First-principles data

Sb2Te3 in Pnma, +2% biaxial strain in the (100) plane
functional: PBE+D3(BJ)
remark: doubtful
conduction-band effective mass: 0.11 m_0